clean α-Al2O3(0001) surface, surface Al atom (bonded to 3 O, and to Cl of the adsorbate; 0.4 Å above the adsorbate-free surface's top heavy atom; one of 2 alike) beside intact adsorbed AlMeCl2, coverage 0.73 per nm² by r2SCAN on r2SCAN+rVV10 geometries -> Bader charge on Al in the ground state 2.46 e, Q_Bader of Al (final state, incl. core-hole charge) 2.88 e
AlN(0001) with 0.75 F per top-layer Al atom, Al atom (bonded to 3 C, and to F of the surface) of intact adsorbed AlMe3, coverage 1.00 per nm² by r2SCAN on r2SCAN+rVV10 geometries (remark: the slab has an unscreened polarization field; a bond of the surface opens) -> Bader charge on Al in the ground state 2.37 e, Q_Bader of Al (final state, incl. core-hole charge) 2.52 e, gain in QTAIM electron population of the adsorbate due to the core hole (exaggerates the charge transfer) 0.21
clean Al(111) surface, surface Al atom (bonded to 6 Al, and to 2 O of the adsorbate; 0.4 Å above the adsorbate-free surface's top heavy atom) beside reacted H2O2 (split into H2O (on Al) and O (on Al)), coverage 0.91 per nm² by r2SCAN on r2SCAN+rVV10 geometries (remark: other products may be lower) -> Bader charge on Al in the ground state 1.07 e, Q_Bader of Al (final state, incl. core-hole charge) 0.12 e